First-principles data

Within r2SCAN meta-GGA, Pd3Te8 (R-3m) is found to have a formation energy from the elements of -0.23 eV atom⁻¹.
NiCuAl (Cmcm) was studied in r2SCAN meta-GGA, where its B_0 equals 170 GPa.
Within DFT (PBEsol), Y3Ni3Ga8 (Cm) is found to have a calculated VBM–CBM gap of 0.00 eV.
Cs2LiGaF6 (P-3m1) was studied in r2SCAN meta-GGA, where its net spin moment equals 0.00 μB per atom.
The (10-1) surface of TiTa2C2 (C2/c) was studied in r2SCAN meta-GGA, where its E_vac − E_F equals 4.02 eV.
KFe2GeN (Cmcm) was studied in r2SCAN meta-GGA, where its B_0 equals 67 GPa.
Within PBEsol+DMFT at 600 K with a fixed double counting, ScNiP (Pnma) is found to have a relative DMFT spectral weight of the magnetic ions at the poorer gap edge (taken as 0 for no gap or a gap set by a wide band) of 0.00 %.
Within derived from r2SCAN and from the RPA on formation and cohesion (on r2SCAN's orbitals), Au2Bi3 (P63/mmc) is found to have a RPA–DFT formation energy discrepancy of 0.002 eV atom⁻¹.
Th2NiC2 (I4/mmm) was studied in r2SCAN meta-GGA, where its B_0 equals 138 GPa.
Within r2SCAN meta-GGA, LiGeF5 (C2/c) is found to have a formation energy from the elements of -2.82 eV atom⁻¹.
Within the RPA on the spins' coupling (on r2SCAN+U's orbitals), chromium thiochloride (Pmmn) (remark: too small to rank the orders) is found to have an energy of antiparallel relative to parallel spins in the random phase approximation of 1 meV per magnetic atom.
A (001) slab of dicalcium germanide (Pnma) was studied in r2SCAN meta-GGA, where its IP equals 2.68 eV.
Within HSE06 hybrid DFT, CaGd2O4 (Fd-3m) is found to have a calculated VBM–CBM gap of 5.36 eV.
Within r2SCAN+U, Mn2FeMoO6 (P1) is found to have a net spin moment of 0.40 μB per atom.
Within r2SCAN meta-GGA, the (101) surface of HfMnGe (Pnma) is found to have a surface energy per unit area of 2.12 J/m².
The (011) surface of NiC2O4 (P21/c) was studied in r2SCAN+U, where its IP equals 7.50 eV.